Computed values

HSE06 hybrid DFT predicts that trigonal GaBAs2(11-20) surface (P3m1) (14.6 Å thin film) has a mean nearest-neighbour distance of 2.159 Å, an extent of the slab's atomic coordinates along the surface normal of 13.76 Å and a shortest interatomic distance of 2.025 Å.